- F-terminated monoclinic ZrO₂(001) (7.5 bridging F/nm²), surface F atom (bonded to 2 Zr; level with the surface's top heavy atom; one of 4 alike): r2SCAN+rVV10 shortest bond length F-Zr 2.11 Å, longest bond length F-Zr 2.14 Å